Computed values

crystal, space group, system, method, remark, result
aqueous cleavage of the Si-N bond of Si(SiH3)(NH2)2-NHSiH3 (a cluster model of silicon-rich nitride) by water (helped by H3PO4), -, "explicit solvation by 3 further H2O, 1 mol dm⁻³ etchant, by an associative mechanism", ωB97M-V/SMD//B3LYP-D4, this method missed its lab check, "electronic energy ΔE of the third reaction intermediate (adduct) measured from the separated reactants -108.1 kJ mol⁻¹; electronic energy of the fourth transition state (hydrogen transfer) relative to the isolated reactants -100.2 kJ mol⁻¹; electronic energy of the adduct formed as the fourth intermediate, taking the reactants at infinite separation as zero -120.9 kJ mol⁻¹; electronic energy of TS5 (Si–N bond cleavage) relative to the separated reactants -91.3 kJ mol⁻¹; E_el(product complex) − E_el(separated reactants) -159.3 kJ mol⁻¹"
free-standing (101) slab of tetragonal (P42/nmc) HfO2 with 6 cation layers, -, "indexing cell: 3.6 × 3.6 × 5.2 Å, supercell: 1×2, surfaces: bare", one-shot HSE06 on r2SCAN+rVV10 orbitals and geometries, not checked against measurements; it may have no barrier to the lower form; only metastable; the k-mesh can miss a band edge, "electron affinity from the bulk CBM, averaged over both surfaces 1.95 eV"
Si-I, -, "substitutional tin atom adjacent to an interstitial nitrogen atom, charge -1, Cs symmetry, local vibrational mode: the 3rd highest of 3, mostly of atoms other than the defect's N", HSE06 at r2SCAN's lattice, -, "harmonic vibrational frequency (64-site supercell, single k-point) 559 cm-1"
single molybdenum adatom on suspended monolayer MoS2 (1H polytype) without defects, -, -, r2SCAN+rVV10, not checked against measurements; the saddle is unconfirmed; a trap on the path costs more to leave; assumes that the spin changes freely, "permeation barrier across the sheet, referenced to the landing site 2.09 eV"
tantalum atom replacing molybdenum in a free-standing 2H-MoS2 monolayer, -, -, r2SCAN+rVV10, "a lower bound, as the guest's own compounds aren't counted; not checked against measurements", neutral dopant formation energy in Mo-rich conditions with bcc Ta as the dopant reference -0.35 eV; neutral dopant formation energy in S-rich conditions with bcc Ta as the dopant reference -3.13 eV
"AlN(10-10), with one F on each top Al and one H on each top N, after replacing 1.1 N per nm² by 3 F each", -, 0.93 nm² cell, r2SCAN+rVV10, "a rebuilt layer, which a real surface needn't reach", "N_broken (back bonds, per cell) 2"
an isolated pair of neutral Co and Sn atoms, -, "lowest electronic state found, relative to the separate atoms", scalar-relativistic ωB97M-V, not checked against measurements, interaction potential at an internuclear distance of 1.3 Å 40.91 eV; interaction potential at an internuclear distance of 1.4 Å 26.30 eV; interaction potential at an internuclear distance of 1.5 Å 16.68 eV; interaction potential at an internuclear distance of 1.6 Å 10.15 eV; interaction potential at an internuclear distance of 1.8 Å 2.924 eV; interaction potential at an internuclear distance of 2 Å -0.035 eV
interstitial oxygen in amorphous indium gallium zinc oxide (In:Ga:Zn = 1:4:1), -, "at a site where it rests at charge 0 as a peroxide ion, with O bonded to Ga at 1.89 Å, In at 2.11 Å, and O bonded to Ga at 1.94 Å, Zn at 2.10 Å", r²SCAN, "a learned potential made the glass; not checked against measurements, and a related check on crystals missed; a single hole may be bound too weakly; one site in one model", acceptor level (0/-) below E_c 1.20 eV; double acceptor level (-/2-) below E_c 1.13 eV; acceptor level (0/-) above E_v 0.63 eV; double acceptor level (-/2-) above E_v 0.69 eV
bare W(110), -, "tetrakis(dimethylamido)hafnium adsorbed on a full inhibitor layer of CF3COOH (bound by CF3COOH → C2OF3* + O* + ½ H2; 3.4 per nm²), less one molecule per cell,, 1.48 nm² cell", r2SCAN+rVV10, "the adsorbed precursor is ionized, so this holds only at about one per cell", minimum H(molecule)–W(surface) distance 2.20 Å; vertical distance of the precursor's Hf above the undisturbed layer's highest heavy atom 1.0 Å; net Bader charge of the adsorbed molecule 0.45 e
fcc Cu Σ11 (113)[1-10] symmetric tilt GB with Ta at the boundary, -, solute coverage 1.18 atoms/nm², RPBE, the same calculation in r2SCAN missed its lab check, "E_seg at the most stable site (reference: most stable site in bulk Cu, negative = bound) -0.21 eV"
amorphous oxide of In and Ga in the atomic ratio 1:1, -, "O atom (bonded to 2 In and 2 Ga; 2.80 Å from the defect) at interstitial H (charge -1; as H on metal; nearest metals Ga at 1.6 Å, Ga at 2.0 Å, Ga at 2.8 Å, In at 3.2 Å and In at 3.2 Å)", r²SCAN, "not checked against measurements; a learned potential made the glass; usually not the lowest form at this charge; without the cell's charged background, about 0.2 eV higher per unit of positive charge; with the core hole its sign may differ", O 1s XPS binding energy shift (initial-state approximation) referenced to the mean of all O sites in the defect-free film -0.18 eV; initial-state ΔBE(O 1s) vs. the same atom without the defect -0.29 eV
NiSi2, Fm-3m, "free-standing 0.62 nm thick (111) film, 6 atomic layers, both faces Si-terminated and cut 0.78 Å above the next Ni layer, with 8 N atoms/nm² adsorbed in an ordered layer on the top face, 300 K, current along [10-1]", RPBE on rescaled r2SCAN geometries, not checked against measurements; for the clean film: a slightly lower magnetic state may exist, ballistic conductance normalized to the clean-film value in the same crystallographic direction 0.618
"Se–Ir pair (neutral atoms, isolated)", -, "state: lowest found, energy reference: free atoms", scalar-relativistic MP2, "not checked against measurements; lacks spin-orbit coupling, which matters here", interaction potential at an internuclear distance of 1.8 Å -1.098 eV; interaction potential at an internuclear distance of 2 Å -3.532 eV
the gas-phase protolysis TiCl4 + H2O2 → Ti(OOH)Cl3 + HCl, -, -, PBE0-D3(BJ)//ωB97X-D3(BJ), the same calculation in ωB97M-V missed its lab check on activation energies, "enthalpy of activation at 298 K (singlet pathway, from separated reactants) 21.9 kJ mol⁻¹"
zincite (ZnO), -, "substitutional fluorine on the oxygen site adjacent to substitutional nitrogen on the oxygen site, charge +1, spin 1/2, about Cs symmetry, nucleus: Zn with 1 N at 1.91 Å and 2 O at 1.92 Å, 1.91 Å from the atom with the most spin", DD-PBE0 on HSE06 geometries, -, quadrupole coupling constant of ⁶⁷Zn 45.5 MHz; N↑ − N↓ in the atom's Voronoi cell 0.014 electrons
clean α-Al2O3(0001) surface, -, "O atom (bonded to C and Si, and to Al of the surface) of intact adsorbed Si(OEt)4, surface coverage 0.73 nm⁻²", r2SCAN on r2SCAN+rVV10 geometries, -, "Bader charge on O in the ground state -1.43 e; final-state partial charge on O from Bader analysis, including the charge of the core hole -0.83 e; ΔN_Bader of the adsorbate (core-hole state minus ground state, overestimates charge transfer) 0.11"
amorphous oxide of In and Ga in the atomic ratio 1:5, -, "Ga atom (neighbours O at 1.84, 1.88, 1.89, 2.00 and 2.24 Å; nearest metal Ga at 2.92 Å; 2.05 Å from the defect) at an O vacancy (charge +1; the missing O was bonded to 2 In and 2 Ga; nearest metals Ga at 2.1 Å, In at 2.2 Å, In at 2.2 Å, Ga at 2.6 Å and Ga at 3.1 Å)", LAK on r2SCAN geometries, not checked against measurements; a learned potential made the glass; the isotropic part lacks core polarization; this form is never the stable one in HSE06, isotropic average Tr(A)/3 of the ⁶⁹Ga hyperfine tensor 79.0 MHz; ⁶⁹Ga hyperfine tensor eigenvalue closest to zero 70.0 MHz; intermediate-magnitude ⁶⁹Ga A-tensor principal component 72.0 MHz; largest-magnitude ⁶⁹Ga A-tensor principal component 95.0 MHz
SiO2 on Si(001) (model 3), -, "Si dangling bond (backed by three Si, a model of the Pb1 centre) near the interface, 1.0 Å into the Si from interface 1, total charge 0, reaction: Si-H → bare Si + H in a nearby bond", HISS + transition-state theory with a kT/h prefactor, one path at one site in one model; the same calculation in HSE06 missed its lab check, "log₁₀ of the forward reaction rate (s⁻¹) including zero-point energy at 125 °C -22.6; log₁₀ of the forward reaction rate (s⁻¹) including zero-point energy at 400 °C -7.9; log10 of the backward rate constant in s⁻¹, including ZPE correction, at 125 °C 5.2; log10 of the backward rate constant in s⁻¹, including ZPE correction, at 400 °C 8.6"
"In-Ga-Zn oxide (amorphous, 2:1:3 metal atomic ratio)", -, O atom (of those within 4 Å) whose 1s level changes most at an O vacancy holding one H (charge -1; with two electrons trapped on metals), HSE06 on r2SCAN geometries, such values missed their lab check; a learned potential made the glass; some sites may ionize in a larger cell; some sites include a lasting rearrangement of the glass; most sites are probably less stable than at charge +1, "mean absolute ¹⁷O NQCC (C_Q) of 6 oxygen sites 3.74 MHz; unsigned ¹⁷O QCC (C_Q), min. over 6 sites 2.30 MHz; max abs(C_Q) of ¹⁷O over 6 sites 5.26 MHz; 1σ dispersion in the magnitude of C_Q (e²qQ/h) for ¹⁷O over 6 sites 1.20 MHz"
bare (0001) face of cobalt, -, "MoO2Cl2 adsorbed on a full inhibitor layer of acetic acid (bound by AcOH → C2H3O2* + ½ H2; 6.8 per nm²), 1.47 nm² supercell, gas pressure 10 Pa", transition-state theory on rev-vdW-DF2//r2SCAN+rVV10, "not checked against measurements; the adsorbed precursor is ionized, so this holds only at about one per cell; with estimated vibrations", "log10(equilibrium coverage) of the molecularly adsorbed species at 400 °C, as a fraction of sites and with reactions neglected -8.9"
HfZrO4 (hafnium zirconium oxide), "P21, monoclinic", "substitutional carbon on the oxygen site, ordered alloy structure, 2a position with a local environment of 2 Zr, 2 Hf and 4 O, site–neighbour distances averaging 2.38 Å", r²SCAN, -, number of singly occupied orbitals in the +6 charge state 0.0; number of singly occupied orbitals in the +4 charge state 0.0; number of singly occupied orbitals in the +3 charge state 1; number of singly occupied orbitals in the +1 charge state 1; number of singly occupied orbitals in the 0 charge state 0.0; number of singly occupied orbitals in the -1 charge state 1
O vacancy near the interface of SiO2 on a Si0.75Ge0.25(001) layer strained to the Si lattice, -, "2.0 Å into the amorphous SiO2 from interface 1, total charge 0, reaction: Si-Si + H2 → Si-H + H-Si", RPBE, one path at one site in one model; may include a change elsewhere in the stack; not checked against measurements, ΔE_TS vs. neutral site + H2(g) 2.45 eV; energy of the final state with respect to the neutral site plus free H2 0.31 eV
hexagonal GaN, -, "nitrogen-on-gallium antisite, total magnetic moment 1 μB for q = +3 and 0 μB for q = +2", HISS + one-dimensional multiphonon theory with HSE06 coupling, "the repulsion is overstated; such values missed their lab check badly, and real capture can be far faster", "hole trapping cross-section at room temperature, direct multiphonon mechanism, trap charge +2 before capture 1.2e-18 cm²"
"silanol-terminated SiO2(101) in the α-cristobalite structure, α_OH = 4.9 OH/nm² (single silanols only)", -, "reaction O-Hf(MeCp)2(OMe)* → O-HfH(MeCp)2* + H2C=O (β-hydride elimination; following O-H* + Hf(MeCp)2Me(OMe) → O-Hf(MeCp)2(OMe)* + CH4; the grafted Hf is bonded to one O of the surface), A = 1.63 nm² per surface cell", r2SCAN+rVV10, -, Bader partial charge of the reacting hafnium atom at the transition state 2.28 e; Bader partial charge of the reacting carbon atom at the transition state 0.99 e; Bader partial charge of the reacting oxygen atom at the transition state -1.23 e; Bader partial charge of the reacting hydrogen atom at the transition state -0.49 e
amorphous oxide of In and Zn in the atomic ratio 1:3, -, "Zn atom (bonded to 4 O; 3.93 Å from the defect) at interstitial H (charge -1; as H on metal; nearest metals Zn at 1.6 Å, Zn at 1.9 Å, In at 2.9 Å, Zn at 3.0 Å and Zn at 3.0 Å)", r²SCAN, "not checked against measurements; a learned potential made the glass; usually not the lowest form at this charge; without the cell's charged background, about 0.2 eV higher per unit of positive charge; with the core hole its sign may differ", Zn 1s XPS binding energy shift (initial-state approximation) referenced to the mean of all Zn sites in the defect-free film -0.15 eV; initial-state ΔBE(Zn 1s) vs. the same atom without the defect 0.14 eV
"β-Si3N4(0001) with 6.0 OH and 6.0 NH per nm², carrying the product of Ru(dmbd)(CO)3 → Ru(dmbd)(CO)2* + CO", -, "reaction Ru(dmbd)(CO)2* + H2 → RuH(CO)2(dmbd·H)*, A = 1.50 nm² per cell", HSE06-D3(BJ)//r2SCAN+rVV10, not checked against measurements; a lower path may exist; the saddle may be that of another motion; the slab has a lower form, energy barrier with respect to the adsorbed state 0.86 eV; transition-state energy relative to the separated reactants 0.76 eV
diffusion of the pair of substitutional S and a vacancy on Al sites in bulk L12 Al3Sc, -, -, RPBE, not checked against measurements, E_m 1.23 eV
polar orthorhombic (Pca21) Hf0.5Zr0.5O2 with Y on 6.25% of the cation sites and compensating vacancies on 1.56% of the O sites, -, "(111) film at -1% biaxial strain, one quasi-random Hf15Zr15Y2O63 cell", r2SCAN+rVV10, -, "volume/cation 33.51 Å³; average polar distortion amplitude per anion, measured from the fluorite positions 0.276 Å; average biaxial film stress σ_f (compressive negative) -3.7 GPa"
the gas-phase dissociative ionization e⁻ + SnCl2(NHMe2) → SnCl(NHMe2) + Cl⁺ + 2 e⁻, -, -, r2SCAN-D4//ωB97X-D3(BJ), not checked against measurements, thermochemical reaction threshold ΔE(0 K) 17.22 eV
"SiBr/MoSi2(10-11) (hexagonal phase, Si termination)", -, -, rev-vdW-DF2, -, q_ads (Bader) -0.12 e; ΔΦ upon adsorption (1 adsorbate per 1.07 nm²) 0.04 eV; highest harmonic wavenumber of the adsorbate 437 cm-1
Gd-doped wurtzite AlN with Gd on 33.3% of cation sites, -, "single-domain (0001) epitaxial film, 0% biaxial strain, alloy modeled by one Al32Gd16N48 SQS", r2SCAN+rVV10, not checked against measurements, "e33 1.81 C m⁻²; e31 -0.78 C m⁻²; e15 -0.47 C m⁻²; clamped-film piezoelectric coefficient e31,f -1.69 C m⁻²"
"Pt(MeCp)Me3 adsorbed on bare Si0.5Ge0.5(100), with buckled dimers (p(2×2))", -, "adsorbed without dissociation, 0.82/nm²", r2SCAN+rVV10, "partly dissociated, with a bond stretched by over 18%; one random arrangement of the alloy; at best metastable, as a reacted form is lower in r2SCAN+rVV10", surface distortion energy 0.63 eV; adsorbate deformation energy 3.09 eV; E_int between the deformed adsorbate and surface -5.66 eV; nonlocal dispersion contribution to the adsorption energy -0.59 eV